DFT results

ZrW₂N₄ [Pbcn] by r2SCAN meta-GGA → formation energy -1.13 eV per atom
Ti₃SnO₈ [P4̄m2], temperature: 300 by r²SCAN+U → lattice thermal conductivity in its best direction at 300 K by the Boltzmann equation in r2SCAN+U 11.11 W/(m K), mean lattice thermal conductivity with one isotope of each element at 300 K by the Boltzmann equation in r2SCAN+U 9.16 W/(m K), share of the heat-carrying phonons' scattering that is by four-phonon collisions at 300 K by the Boltzmann equation in r2SCAN+U 7.6 %, free path beyond which half of the heat is carried at 300 K by the Boltzmann equation in r2SCAN+U 20.6 nm, lattice thermal conductivity along a at 300 K by the Boltzmann equation in r2SCAN+U 11.11 W/(m K), lattice thermal conductivity along b at 300 K by the Boltzmann equation in r2SCAN+U 11.11 W/(m K)
LiMg₂Ag(210) [Fm3̄m] by r2SCAN meta-GGA → work function 3.49 eV
MgZn₂O₃ [Imm2] by r2SCAN meta-GGA → volume 11.8 Å³ per atom
SnMoO4 [P21/c] by r²SCAN, from the optical spectrum → plasma energy of the free electrons 1.46 eV
YCu₄Si₃ [P4/mmm] by r2SCAN meta-GGA → formation energy -0.38 eV per atom
TiTaMo [C2/m] by r2SCAN meta-GGA → formation energy -0.13 eV per atom
TlBiTe₂(213̄4) [R3̄m] by r²SCAN+rVV10 → surface energy 0.41 J/m²